| formula | symmetry | system | theory | remark | result |
|---|---|---|---|---|---|
| (2×1)-reconstructed Si(100) surface with each dimer atom capped by a single H | - | etch step (*Si)2(*SiH)Si• + NF3(g) → (*Si)2(*SiH)SiF + NF2(g) (the dangling bond taking F from NF3), 1.18 nm² cell | transition-state theory on r²SCAN+rVV10 | this method missed its lab check on barriers; semilocal DFT tends to lower or remove radicals' barriers | log10 of the reaction rate per free site in s⁻¹ from the gas phase at 1 Torr and 25 °C 3.0; log10 of the reaction rate per free site in s⁻¹ from the gas phase at 1 Torr and 250 °C 3.1; log10 of the reaction rate per free site in s⁻¹ from the gas phase at 1 Torr and 600 °C 3.3; log10 of the elementary-step rate constant in s⁻¹ from the adsorbed state at T = 25 °C 10.9; log10 of the elementary-step rate constant in s⁻¹ from the adsorbed state at T = 250 °C 11.7 |
| gas-phase dissociative ionization e⁻ + GaMe2(nBu) → GaMe2 + nBu⁺ (rearranged) + 2 e⁻ | - | - | CCSD(T)//ωB97X-D3(BJ) | not checked against measurements | thermochemical threshold at 0 K 10.28 eV |
| threefold-coordinated Si atom with one dangling bond and three N neighbours, near the interface between Si3N4 and the polar faces of GaN | - | 1.0 Å into the amorphous Si3N4 from interface 2, the N face, (000-1), of GaN against Si3N4, total charge 0, reaction: Si• + HF → Si-F + H | HISS | one path at one site in one model; the released atom ends up bonded, not free; the top is that of the reactants' approach, before the bond breaks; not checked against measurements | transition-state energy relative to the isolated neutral dangling bond and gas-phase HF 0.09 eV |
| amorphous Al2SiO5 | - | reaction Si-O + H2 → Si-H + H-O of one molecule with one Si-O bond, at one 1.57 Å bond picked for a low transition state, with the attacked Si bonded to 4 O, and the leaving O to 1 Si and 1 Al at an angle of 121° to the bond | r²SCAN+rVV10 | this method missed its lab check on reaction energies; a learned potential made the glass; the search is unsure in glasses with a metal; the attacked bond doesn't fully break | ΔE_rxn (vs. free molecule + empty glass, negative = favourable) 0.95 eV |
| ordered Mg0.25Zn0.75Se | #215 | molybdenum in an interstitial position, an ordered alloy | HSE06 | a lower state may be missing; this method missed its lab check on levels | free-to-bound emission linewidth at room temperature (hole capture in charge state +1) 0.31 eV |
| one Re atom on a perfect, vacancy-free 1T-PtS2 ML sheet (freestanding) | - | - | RPBE on r²SCAN+rVV10 geometries | the same calculation in r2SCAN+rVV10 missed its lab check; may not be converged; at its deepest site the atom has taken the place of one Pt, which it pushed off | E_bind at the most favourable binding site, free-atom reference, positive when bound 4.32 eV |
| hafnon (HfSiO4) | - | substitutional nickel impurity at the hafnium site, net spin 3 μB at charge -1 and 2 μB at charge -2 | HISS | this method missed its lab check | charge-state transition level (-1/-2) referenced to the VBM 1.85 eV; charge-state transition level (-1/-2) under the CBM 6.35 eV |
| neutral complex [Hf(C6H6NO6)(OH)(H2O)3] in water | - | dodecahedral, singlet, ligand bound by 1 amine N and 3 carboxyl O; ligand, in any protonation state: nitrilotriacetate | ωB97M-V/SMD//B3LYP-D4 with no outer waters | - | Wiberg bond order, Hf–carboxyl O (minimum) 0.45; largest Wiberg index of the Hf–O bonds to carboxyl donor atoms 0.52; Wiberg bond order of the Hf–N(amine) bond 0.32; Hf–OH Wiberg bond index 0.80; minimum Hf–water Wiberg bond order 0.30; max Wiberg BO for Hf–aqua bonds 0.36 |
| amorphous 4:1:1 indium-gallium-zinc oxide | - | Zn atom (neighbours O at 1.92, 1.97, 2.02 and 2.03 Å; nearest metal In at 2.91 Å; 1.92 Å from the defect) at an O vacancy (charge +2; the missing O was bonded to 2 In and 1 Zn; nearest metals Zn at 1.9 Å, In at 1.9 Å, In at 2.3 Å, In at 3.1 Å and In at 3.2 Å) | LAK on r²SCAN geometries | such values missed their lab check; a learned potential made the glass | ⁶⁷Zn quadrupolar coupling constant C_Q -21.2 MHz; EFG tensor asymmetry 0.45 |
| Ge cluster model Ge(GeH3)(OH)2-GeH3 undergoing Ge-Ge oxidation by peroxyacetic acid in water | - | 3 further explicit waters, etchant at 1 mol/L, multistep oxidation | PBE0-D3(BJ)/SMD//B3LYP-D4 | this method missed its lab check; the change with temperature is unreliable; B3LYP-D4 and ωB97M-V disagree, so the saddle may be misplaced; ωB97M-V's barriers for Ge and SiGe are far above those from measured etch rates | log10 of the reaction rate per bond in 1/s from the Eyring equation at 80 °C with 1 M etchant -1.1 |
| ordered Mg0.5Zn0.5Se | #115 | substitutional molybdenum impurity at the zinc site, an ordered alloy, with the pure elements as reservoirs | HSE06 | a hybrid suits this metal reservoir poorly; not checked against measurements | defect formation energy at mid-gap 2.94 eV; q minimizing the formation energy E_f(q) at EF = Eg/2 above the VBM 1 e; formation energy E_f of the defect with charge +2 for a Fermi level at the top of the valence band 0.57 eV; formation energy E_f of the defect with charge +1 for a Fermi level at the top of the valence band 1.47 eV; formation energy E_f of the defect with charge 0 for a Fermi level at the top of the valence band 3.11 eV; formation energy E_f of the defect with charge -1 for a Fermi level at the top of the valence band 5.81 eV |
| reactant complex of the gas-phase abstraction ScCp2Cl + GeH3 → ScCp2 + GeH3Cl | - | doublet | ωB97X-D3(BJ) | - | S − ΣS(free reactants) at 298 K, 1 bar -161.0 J/(mol K); d(Sc–Ge) of the additional bond between the reactants 2.88 Å; Mayer bond order of the extra scandium–germanium bond connecting the two reactant fragments 0.45; net charge of the first reactant fragment from Hirshfeld population analysis -0.05 e; α minus β electron population on the first reactant's atoms 0.40 |
| amorphous In-Ga-Zn oxide (In:Ga:Zn = 1:3:2) | - | H atom (neighbours Zn at 1.63 Å (which has 3 O), Zn at 1.73 Å (3 O); nearest O at 2.74 and 2.84 Å) at an O vacancy holding one H (charge +1; as H on metal; the missing O was bonded to 1 Ga and 3 Zn; nearest metals Zn at 1.9 Å, Zn at 1.9 Å, Ga at 2.4 Å, Zn at 3.0 Å and Ga at 3.4 Å) | HSE06 on r²SCAN geometries | such values missed their lab check, which had only other elements; a learned potential made the glass; the sign means little, as η is near 1 | ²H C_Q 0.044 MHz; EFG tensor asymmetry 0.98 |
| splitting of surface-bound CH3OH into surface-bound CH2OH and H on the ruthenium (0001) surface already carrying 1.9 cyclopentadienyl ligands per square nanometer | - | 1.59 nm² cell | harmonic transition-state theory on rev-vdW-DF2 | this method missed its lab check on clean surfaces' barriers | log10 of the rate constant of the forward reaction in s⁻¹ at 200 °C 6.2; log10 of the rate constant of the forward reaction in s⁻¹ at 300 °C 7.3; log10 of the rate constant of the forward reaction in s⁻¹ at 400 °C 8.0; common logarithm of the rate constant of the back reaction in s⁻¹ per site, at 300 °C and unit coverages 5.2 |
| cleavage of the Si–Si bond in the Si cluster model SiH(SiH3)2-SiH3 by aqueous HF2⁻ | - | no further explicit waters, etchant at 1 mol/L, an alternative to the lowest path found, associative path | DLPNO-CCSD(T)/CBS//B3LYP-D4 plus ωB97M-V/SMD solvation | this method missed its lab check; with so few waters the barrier may be far off | Gibbs energy of activation at 25 °C taken as the largest increase from the reactants or any preceding minimum 98.0 kJ/mol |
| non-crystalline Ga-Zn oxide of metal composition Ga:Zn = 5:1 | - | O atom (bonded to 3 Ga; 2.97 Å from the defect) at an O vacancy (charge 0; the missing O was bonded to 2 Ga and 1 Zn; nearest metals Ga at 1.4 Å, Ga at 1.6 Å, Zn at 2.3 Å, Ga at 2.8 Å and Ga at 3.2 Å) | r²SCAN | not checked against measurements; a learned potential made the glass; with the core hole its sign may differ | O 1s binding energy shift without final-state effects, relative to the O average in the defect-free film -0.02 eV; O 1s binding energy shift without final-state effects, relative to the same atom in the absence of the defect 0.06 eV |
| α-Al2O3 | - | complex of a substitutional fluorine impurity at the oxygen site and a substitutional germanium impurity at the aluminum site, charge +1, spin 1/2, about C1 symmetry, nucleus: Ge with 5 O at 1.88 to 2.13 Å, part of the defect and with the most spin | r²SCAN on HSE06 geometries | this charge is never the stable one | CQ(⁷³Ge) 24.1 MHz; Voronoi atomic spin population ρ 0.443 electrons |
| interstitial hydrogen in amorphous indium tin oxide (In:Sn = 5:1) | - | mean over 3 sites with 2 In + 1 Sn around the hydroxyl's O, Fermi level at the conduction band minimum, against ½H2 | HSE06 | a learned potential made the glass; not checked against measurements | energy required to form the defect in charge state +1 -1.19 eV |
| cubic ZnS (F-43m) doped with Ga on 3.12% of the Zn sites (8.0×10²⁰ cm⁻³) | - | periodic array of neutral dopants, at the undoped r2SCAN lattice, no spin-orbit coupling | r²SCAN | not checked against measurements; its carriers are neither clearly free nor bound | M_tot per dopant 0.95 μ_B; spin magnetic moment at the Ga site 0.29 μ_B; magnetization on the sites adjacent to Ga 0.36 μ_B |
| perovskite (BaTiO3)_8 cell with 1 O missing and Zn occupying 1 of the Ti positions | - | lowest arrangement found, stress-free, space group Cm, pseudocubic axes a ≤ b ≤ c | LDA | not checked against measurements | lattice parameter a 3.939 Å; lattice parameter b 3.939 Å; c-axis length 3.976 Å; V/Z 61.68 Å3; average bond angle at anions shared by neighboring octahedra 174.3 degrees |
| uncovered InAs (110) crystal face | - | etch step HF(g) → F (on 1 In) + H (on 1 As) (HF splitting its H-F bond, starting over In and As), 1.57 nm² cell | RPBE//r²SCAN+rVV10 | not checked against measurements | energy barrier from the adsorbed reactants to the transition state 0.45 eV; ΔETS vs. isolated reactants 0.21 eV; back-reaction barrier 0.31 eV |
| uncovered (111) face of iridium | - | band of the symmetric C-H stretch of CH3 bonded to C (the lower in wavenumber of 2 such; one mode per cell) at the reacting site after the step ZnEt2 → ZnEt* + Et*, 1.0 nm² cell | rev-vdW-DF2 | not checked against measurements; the product may have lower forms | per-cell infrared absorption intensity for light polarized normal to the surface 0.3 km/mol |
| bare (10-10)-oriented AlN surface | - | ordered monolayer of the amine C10H6F17N (R-NH2 → RNH2*, R = 1H,1H,2H,2H-perfluorodecyl), 2.16 molecules per nm², 1 per cell | BEEF-vdW on rev-vdW-DF2 geometries | not checked against measurements; protons moved, so the layer isn't quite the equation's product | per-molecule reaction energy ΔEr (from the uncoated surface and gaseous reactant, ΔEr < 0 favorable) -3.08 eV |
| bare (110)-oriented RuO2 surface | - | ordered monolayer of the thiol C6H6S (R-SH → RS* + H*, R = phenyl, H* on a surface anion), 2.55 molecules per nm², 1 per cell | r²SCAN+rVV10 on rev-vdW-DF2 geometries | not checked against measurements; r2SCAN+rVV10's magnetism here may be an artefact; without spin, though the layer may be magnetic | per-molecule reaction energy ΔEr (from the uncoated surface and gaseous reactant, ΔEr < 0 favorable) -2.78 eV |
| Si dangling bond (backed by three C) with added NH2 near the interface of nitrided SiO2 on the polar faces of 4H-SiC | - | 0.7 Å into the 4H-SiC from interface 1, the Si face, (0001), of 4H-SiC against nitrided SiO2 | HSE06 | one site in one model; the site was built around H, so may be tight; a lower structure may be missing; the passivant also bonds to other atoms; its rebonding leaves an atom further out short of a bond; its depth differs with its charge; not checked against measurements | NH2 binding energy (positive = bound) vs. the free radical, charge state +1 before and after 0.38 eV |
| amorphous 1:4:1 indium-gallium-zinc oxide | - | O atom (neighbours Ga at 1.88 Å (which has 5 O), Zn at 1.95 Å (4 O), Zn at 2.00 Å (4 O), In at 2.42 Å (6 O)), defect-free, quenched sample 3, 1 eV broadening, energy scale calibrated to ZnO's measured peak | r²SCAN with a full core hole | not checked against measurements; a learned potential made the glass | X-ray absorption cross-section σ at O K-edge peak 1 of 3 1.06 Mb; peak absorption cross section at the oxygen K edge (2nd peak out of 3) 0.55 Mb; σ_peak (O K-edge XAS, peak 3 of 3) 0.57 Mb |
| Si-O bond-breaking step in wet etching of Ti silicate by aqueous OH⁻ (cluster model SiF3-OTi(OH)3) | - | 3 further explicit waters, etchant at 1 mol/L, associative path | ωB97M-V/SMD//B3LYP-D4 | this method missed its lab check; includes the metal's uptake of water; the metal may hold too few waters; forms with a further bridge, which can be much lower, were left out | electronic energy of the adduct (third intermediate) referenced to the infinitely separated reactants -145.5 kJ/mol; electronic energy of the fourth saddle point (Si–O dissociation step) relative to the separated-reactant asymptote -116.7 kJ/mol; electronic energy of the post-reactive complex measured from the reactants at infinite separation -142.6 kJ/mol |
| amorphous InGaZnO4 with 6.9 OH/nm² | - | band of the Ga-O stretch of OH bonded to Ga (one mode per cell) at the reacting site after the step O-SiH2(NHtBu)* + H2O → O-SiH2(OH)* + tBuNH2 (earlier: SiH2(NHtBu)2 binds at O-H and loses NHtBu as tBuNH2), 1.2 nm² cell | r²SCAN+rVV10 | not checked against measurements; one small patch, and a learned potential made the glass; the product may have lower forms | per-cell infrared absorption intensity for light polarized normal to the surface 8.8 km/mol |
| Mo3Si | #223 | Zn impurity, rich limits set by the pure elements or spontaneous vacancies, ignoring other compounds | PBEsol on r²SCAN geometries | not checked against measurements | activation energy for interstitial diffusion at equilibrium under Mo-rich conditions, referenced to the most stable site 7.30 eV; activation energy for interstitial diffusion at equilibrium under Si-rich conditions, referenced to the most stable site 5.82 eV |
| perovskite SrZrO3 with 4 Hf for Zr in 8 formula units | - | one quasi-random cell, stress-free, space group P-1, pseudocubic axes a ≤ b ≤ c, single domain at 0 K and fixed strain | LDA | the same calculation in r2SCAN+rVV10 missed its lab check | smallest eigenvalue of the static dielectric tensor 28.1; intermediate principal static dielectric constant 30.6; static dielectric constant εs (largest principal component) 32.0 |
| non-crystalline In-Zn oxide of metal composition In:Zn = 5:1 | - | In atom (bonded to 4 O and 1 H; to 5 O without the defect; 2.01 Å from the defect) at an O vacancy with one H 3.4 Å away (charge -1; as H on metal; the missing O was bonded to 3 In and 1 Zn; the metals nearest to the vacant site are In at 1.7 Å, In at 2.0 Å, In at 2.4 Å, In at 2.5 Å and Zn at 3.7 Å) | r²SCAN | not checked against measurements; a learned potential made the glass; the structure isn't a minimum in HSE06; it may ionize in a larger cell; metals trap two of the electrons, and in HSE06 such forms are almost never as stable as charge +1; without the cell's charged background, about 0.2 eV higher per unit of positive charge; with the core hole its sign may differ | In 1s binding energy shift without final-state effects, relative to the In average in the defect-free film 0.60 eV; In 1s binding energy shift without final-state effects, relative to the same atom in the absence of the defect 0.40 eV |
| amorphous In-Ga-Zn oxide (In:Ga:Zn = 1:1:2) | - | O atom (of a hydroxyl; neighbours Zn at 2.04 Å (which has 5 O), Ga at 2.10 Å (5 O), Zn at 2.15 Å (5 O); H at 0.973 Å; 0.97 Å from the defect) at interstitial H (charge -1; as a hydroxyl; nearest metals Zn at 2.5 Å, Ga at 2.5 Å, Zn at 2.6 Å, Ga at 2.7 Å and Zn at 2.8 Å) | r²SCAN | not checked against measurements; a learned potential made the glass; metals trap two of the electrons, and in HSE06 such forms are almost never as stable as charge +1; includes a lasting rearrangement of the glass; without the cell's charged background, about 0.2 eV higher per unit of positive charge; with the core hole its sign may differ | O 1s binding energy shift without final-state effects, relative to the O average in the defect-free film -0.12 eV; O 1s binding energy shift without final-state effects, relative to the same atom in the absence of the defect 0.27 eV |